Simulation summary

| Crystal | Symmetry | System | Theory | Remark | Result |
|---|---|---|---|---|---|
| AlHf$_2$ | I4/mcm | r2SCAN structure | DFT-PBEsol | - | mean Fermi velocity v$_F$ 3.49 ×10⁵ m/s |
| beta-Si3N4 | P63/m | C on N's site next to interstitial H, charge -1, spin 1/2, on the N site with 3 Si at a mean 1.74 Å, about Cs symmetry, nucleus: H with 1 C at 1.11 Å, part of the defect, 4.66 Å from the atom with the most spin | PBEsol on HSE06 geometries | this charge is never the stable one | isotropic component of the ¹H hyperfine tensor 16.1 MHz; T(¹H) (A∥ = A$_{iso}$ + 2T) 0.81 MHz; spin-up minus spin-down electron count in the atom's Voronoi cell 0.012 electrons |
| wurtzite GaN | - | F$_{\mathrm{i}}$ center, in its lowest form at each charge | DFT-r2SCAN | not checked against measurements | charge-state +1 relaxation volume, Fermi level pinned to the valence band edge 11.8 Å^3; relaxation volume of the defect with charge +1, electron chemical potential at the CBM 17.5 Å^3; formation energy shift per percent of tensile biaxial (001) strain, q = +1, at E$_F$ = E$_V$ -106 meV/%; strain sensitivity of the defect formation energy under [100] uniaxial tensile stress, signed minimum over orientations (q = +1, Fermi level at VBM) -47 meV/%; formation energy change per unit tensile strain under [100] uniaxial stress, highest value over orientations, q = +1, E$_F$ at the valence band maximum -30 meV/% |
| KC$_8$ | Fddd | r2SCAN structure, axes a < b < c | r²SCAN + Boltzmann transport with a constant relaxation time | this method missed its lab check on Hall coefficients for a constant mean free path; a component's sign depends on the scattering that is assumed; so anisotropic that a polycrystal's value can lie far from the mean | low-field ordinary Hall constant at 295 K for a field applied along the a direction (positive if hole-like) -6.54 ×10⁻¹⁰ m³/C; ordinary Hall coefficient R$_0$ at 295 K in a weak field parallel to b (negative for electron-like carriers) 2.15 ×10⁻¹⁰ m³/C; weak-field ordinary Hall constant at 295 K for a c-axis field (positive if hole-like) 2.00 ×10⁻¹⁰ m³/C; orientationally averaged weak-field ordinary Hall coefficient at 295 K -0.799 ×10⁻¹⁰ m³/C |
| manganese-containing Σ = 3 (111)[1$\bar{1}$0] symmetrical tilt (coherent twin) boundary in face-centred cubic Rh | - | substituting for Rh, 5.33 solute atoms per nm² | PBEsol + Landauer transport | the same calculation in r2SCAN missed its lab check on pure metals' clean boundaries; what a magnetic solute adds depends strongly on the functional; may not be converged | additional specific resistance due to the solute 0.155 fΩ m²; specific resistance 0.233 fΩ m²; average electron reflection coefficient 33.9 %; conductance per area from the Landauer formula 1.455 ×10¹⁵ S/m² |
| gaseous ZnEt(OtBu)⁺ | - | doublet, cation of: (tert-butoxo)(ethyl)zinc | ωB97X-D3(BJ) | - | Hirshfeld partial charge on zinc 0.63 e; Hirshfeld (stockholder) charge of the coordinated ethyl group -0.05 e; Hirshfeld charge on the tert-butoxide ligand 0.41 e; Hirshfeld spin population ρ$_{spin}$(Zn) 0.03; ethyl group Hirshfeld spin population 0.00; Hirshfeld spin population on the tert-butoxide ligand 0.98 |
| 4H-SiC | - | O$_{\mathrm{i}}$-O$_{\mathrm{i}}$ pair, 4H polytype, charge 0, Cs symmetry, local vibrational mode: the highest of 4 | PBEsol at r²SCAN's lattice | - | mode frequency (harmonic) 1145 1/cm |
| ferroelectric LiTaO3 | R3c | Si on Ta's site | r²SCAN with HSE06 band edges | such peaks were too low in GaN; this method missed its lab check on levels | PL peak position for radiative electron capture by the 0 charge state 2.82 eV |
| gas-phase protolysis Rh(acac)3 + CH3OH → Rh(CH3O)(acac)2 + Hacac | - | Hacac: acetylacetone (enol), acac: acetylacetonate | PBE0-D3(BJ)//ωB97X-D3(BJ) | the same calculation in ωB97M-V missed its lab check on activation energies; the saddle lies below the separated products | activation enthalpy at 298 K relative to the separated reactants on the singlet surface 68.5 kJ mol⁻¹ |
| beta-Ga$_2$O$_3$ | C2/m | Ge$_{\mathrm{Ga}}$-C$_{\mathrm{O}}$ pair, charge -1, at a 4-fold site of O and a 4-fold site of Ga, Cs symmetry | DFT-r2SCAN | - | carbon–germanium bond distance in the defect center 1.814 Å; total spin moment m$_{spin}$ 0 μ_B |
| Hf$_{0.5}$Zr$_{0.5}$O$_2$ + 3.12 at.% Pb (cation basis), orthorhombic Pbca, antipolar, with 1.56% of O sites empty to balance the dopant charge | - | stress-free, one quasi-random Zr16Hf15PbO63 cell | r²SCAN+rVV10 | - | volume per cation site 33.47 Å^3 |
| oxygen interstitial (O_i) in amorphous In-Ga oxide with In:Ga = 1:2 | - | at a site where it rests at charge 0 as a peroxide ion, with O bonded to Ga at 1.95 Å, In at 2.18 Å, and O bonded to In at 2.14 Å, In at 2.15 Å | DD-PBE0 | a learned potential made the glass; not checked against measurements, and a related check on crystals missed; one site in one model; includes a lasting rearrangement of the glass | (0/2-) defect level below the bottom of the conduction band 1.39 eV; (0/2-) defect level above the top of the valence band 2.69 eV |